DFT results

[HISS] orthorhombic GaIn₄P₄As (010) surface (space group Imm2), film 4.1 angstroms in thickness (remark: doubtful: it includes the strain energy of another functional's geometry): surface energy σ = 0.6 J m⁻²
[MACE-MPA-0 (machine-learned potential)] tetragonal Ba₃O₂ (110) surface (space group I4₁md), film 10.9 angstroms in thickness: surface energy σ = 0.0 J m⁻²
[r2SCAN meta-GGA] SrMgAgZn (space group R3m), (11-20) surface, 9.3 Å film: surface energy σ = 0.8 J m⁻²
[HISS] monoclinic Sn₂SrRb₂Se₄ (010) surface (space group C2/m), film 4.2 angstroms in thickness (remark: doubtful: it includes the strain energy of another functional's geometry): surface energy σ = 0.2 J m⁻²